Computed values

Crystal  System  Functional  Remark  Wave number (harmonic) [1/cm]
hydroxylated α-cristobalite SiO2(101) (single silanols, 4.9 OH/nm²)  band of the B-O stretch of O bonded to B and Si (one mode per cell) at the reacting site after the step O-H* + BCl3 → O-BCl2* + HCl, 1.6 nm² cell  rev-vdW-DF2  such values missed their lab check in r2SCAN+rVV10; the product may have lower forms  1337